{"formula": "layered hexagonal ZnO (layers constrained to be planar) doped with 8.33% Li on the cation sublattice and charge-compensated by 4.17% vacancies on the O sublattice", "case": "zero stress, one Zn44Li4O46 special quasirandom structure (SQS)", "xc": "HSE06 on r²SCAN+rVV10 geometries", "remark": "not checked against measurements", "highest filled level relative to the wurtzite phase's (aligned at the anions) [eV]": 0.11, "lowest empty level relative to the wurtzite phase's (aligned at the anions) [eV]": -0.05}
{"formula": "gas-phase dissociative ionization e⁻ + Hf(SiH3)(NMe2)3 → Hf(NMe2)3⁺ + SiH3 + 2 e⁻", "xc": "B2GP-PLYP-D3(BJ)//ωB97X-D3(BJ)", "remark": "not checked against measurements", "thermochemical threshold energy at 0 K [eV]": 8.35}
{"formula": "Si–H bond of SiH2(GeH3)–H, a SiGe cluster model, cleaved by water with NH3 assisting, in water", "case": "with 3 extra explicit water molecules and 1 M etchant, via an associative route", "xc": "r²SCAN-D4/SMD//B3LYP-D4", "remark": "this method missed its lab check", "Gibbs energy barrier at 25 °C (largest rise from the reactants or any minimum reached first) [kJ/mol]": 78.2, "log10 of the Eyring rate per bond in s⁻¹ (25 °C, 1 mol/L of etchant)": -0.9}
{"formula": "aluminum (111) (clean starting surface, added bromine coverage 1.2 nm⁻²)", "case": "recoil ejection of AlBr from the surface, one run with AlBr recoiling as a unit at an initial 2.963 eV along the outward normal, bound to the surface by 6 Al–Al bonds, its Al starting 2.37 Å below the uppermost atom, 0.83 nm² supercell at 0 K", "xc": "r²SCAN molecular dynamics", "kinetic energy of the AlBr along the normal (at 23.37 fs) [eV]": 2.84, "kinetic energy of the AlBr along the normal (at 46.72 fs) [eV]": 2.45, "kinetic energy of the AlBr along the normal (at 70.09 fs) [eV]": 1.85, "kinetic energy of the AlBr along the normal (at 101.26 fs) [eV]": 1.11, "kinetic energy of the AlBr along the normal (at 144.11 fs) [eV]": 0.54, "kinetic energy of the AlBr along the normal (at 202.55 fs) [eV]": 0.30}
{"formula": "monolayer PtSe2 on a polar monolayer of CuBiP2S6", "case": "√3×√3 on 1×1 cells, rotated by 30°, the polar layer strained to fit, the polar layer's dipole away from PtSe2, which lies on its side without the Cu", "xc": "optB86b-vdW", "remark": "not checked against measurements; sensitive to the choice of valence shells", "interlayer binding energy [meV/Å²]": 19.93, "interlayer spacing between the facing atomic planes [Å]": 3.050}
{"formula": "alpha-Ge", "case": "O in an interstitial position next to a substitutional As impurity, in the +1 charge state, C1 point group, lattice fixed at experiment", "xc": "DFT (r2SCAN)", "mean distance from O to 2 Ge neighbours (for the defect's O, 64-site cell, one k-point) [Å]": 1.774, "net spin moment [μB]": 0}
{"formula": "ScAl", "sg": "Pm-3m", "case": "Fe diffusion via vacancies, Al-site substitutional–vacancy pair, vacancy also on the Al site", "xc": "RPBE on r²SCAN geometries", "remark": "the same calculation in r2SCAN missed its lab check; the whole cell distorts, so it may depend on the cell's size; an upper bound", "activation energy of diffusion at a fixed vacancy concentration [eV]": 2.45}
{"formula": "oxidative attack of H2O2 on the Si–Sn bond of the SiH2(OH)–SnH3 cluster model of SiGeSn in water", "case": "stepwise oxidative pathway, 1 M etchant, 3 added explicit waters", "xc": "ωB97M-V/SMD//B3LYP-D4", "remark": "this method missed its lab check; the change with temperature is unreliable", "log10 of the Eyring rate per bond in s⁻¹ (80 °C, 1 mol/L of etchant)": 0.1}